trigonal BaIrSiO6 (P312), +2.25% shear strain between [0001] and [11-20]; PET-OMat-S (machine-learned potential); strain-induced change in total energy: 0.675 meV atom⁻¹; shear component of the stress tensor: 0.679 GPa